AlI3 on the Al-terminated (001) surface of θ-phase CuAl2 | rev-vdW-DF2 (remark: some starts fell apart, so it may be short-lived) | zero-point energy change on adsorption: 0.01 eV | net Bader charge on the adsorbate: -1.12 e | work function change on adsorption (one adsorbate per 1.46 nm²): 0.61 eV | highest harmonic wavenumber of the adsorbate: 355 cm-1